Calculated properties

When gaseous NbF5(CO)⁻ (doublet, anion of: carbonylpentafluoroniobium) is calculated with ωB97X-D3(BJ), the largest F-Nb-F angle is 175 degrees.